crystal	space group	case	method	result
MnRh3Ga2	P-3m1, trigonal	neutral manganese on the rhodium site (next to 6 Ga and 2 Mn), 36-atom cell	AM05	density of states within about 0.4 eV of the Fermi level 0.420 states/eV per atom; spin polarisation near the Fermi level 10.62 %; net spin moment of the cell 29.22 μB; largest spin moment on one atom 3.680 μB
Pd5SnP	P4/mmm, tetragonal	substitutional indium impurity at the tin site, 1 in 4	r2SCAN+SOC	substitution energy -0.4 eV